Computed values

Q: What does HSE06 ΔSCF on r2SCAN geometries give for an In atom (with a share of the trapped electrons; neighbours O at 2.13, 2.26, 2.32, 2.33 and 2.60 Å; nearest metal In at 2.93 Å; 2.01 Å from the defect) at an O vacancy holding one H (charge -1; as H on metal; the missing O was bonded to 2 In, 1 Ga and 1 Zn; nearest metals In at 1.6 Å, In at 2.0 Å, Zn at 2.2 Å, Ga at 3.3 Å and Ga at 3.4 Å) in a-InGaZnO₄ (remark: not checked against measurements; a learned potential made the glass; metals trap two of the electrons, and in HSE06 such forms are almost never as stable as charge +1; without the cell's charged background, about 0.2 eV higher per unit of positive charge)?
A: The XPS chemical shift ΔEb of the In 3d level relative to its mean in the defect-free film is -0.65 eV.